DFT results

Formula & Case & Method & Remark & Result \\
\hline
the aqueous cleavage of the Si-H bond of SiH3-H by F⁻ with NH4⁺ & 3 further explicit waters, etchant at 1 mol/L, its parts already together, associative path & PBE0-D3(BJ)/SMD//B3LYP-D4 & this method missed its lab check & activation free energy at 25 °C (largest rise from the reactants or any earlier minimum) 80.8 kJ/mol; log10 of the per-bond transition state theory rate in s⁻¹ at 25 °C with 1 M preformed etchant complex -1.4 \\
gaseous NbCl5(C2H4)⁻ & doublet, anion of: pentachloro(ethylene)niobium & ωB97X-D3(BJ) & - & zero-point energy correction 1.646 eV \\